| Formula | Symmetry | Case | Theory | Remark | E_surf [J m-2] |
|---|---|---|---|---|---|
| FePtPdNi | R3m | (11-20) surface, 8.0 Å film | DFT (PBEsol) | - | 2.22 |
| Sc4Rh2CuZn | R-3m | (10-10) surface, 6.6 Å film | r2SCAN+rVV10 | doubtful: it includes the strain energy of another functional's geometry | 1.81 |
| Ir2ZnAl(110) slab | Fm-3m, #225 | 6.3 Å film | r2SCAN meta-GGA | - | 2.29 |
| NbVN2(100) slab | Imm2, #44 | 5.7 Å film | MACE-MPA-0 (machine-learned potential) | - | 1.83 |
| W4MoSi10(100) slab | C2/m, #12 | 8.3 Å film | DFT (PBEsol) | - | 2.71 |
| KNaZnO2(001) slab | C2/c, #15 | 6.7 Å film | HSE06 hybrid DFT | - | 0.51 |
| MgCd2S3(100) slab | Cmc21, #36 | 18.4 Å film | r2SCAN+D3(BJ) | - | 0.59 |
| LiAuC2(11-20) slab | P-6m2, #187 | 5.6 Å film | r2SCAN meta-GGA | - | 0.33 |
| SrGeN2 | P21/c | (001) surface, 13.1 Å film | DFT (PBEsol) | - | 1.23 |
| Nb5Ru6Pt(001) slab | Immm, #71 | 6.3 Å film | PET-OMAD-S (machine-learned potential) | - | 2.67 |
| MgCd2HgTe4(11-20) slab | P3m1, #156 | 6.9 Å film | HSE06 hybrid DFT | - | 0.22 |
| Co3Ni2Si5 | P4/mmm | (110) surface, 3.9 Å film | DFT (PBEsol) | - | 1.17 |